First-principles data

niobium disulphide, ultrathin sheet, parallel-stacked bilayer, S on top of Nb by PBE+D2 → WF 5.3 eV
tantalum(IV) sulfide, ultrathin sheet, parallel-stacked bilayer, S on top of Ta by rev-vdW-DF2 → WF 5.3 eV